{"formula": "amorphous SiO2 surface with Si-CH3 species at an areal density of 4.1 nm⁻²", "case": "surface O atom (bonded to 2 Si; 2.8 Å below the adsorbate-free surface's top heavy atom) beside reacted hexafluorobutadiene (split into C5H3F5 (with CH3 from the slab, with no bond to the surface) and F (on Si)), adsorption density 0.69 nm⁻²", "xc": "r²SCAN+rVV10", "remark": "one small patch, and a learned potential made the glass; other products may be lower", "shortest O–Si bond [Å]": 1.61, "longest O-Si bond distance [Å]": 1.62}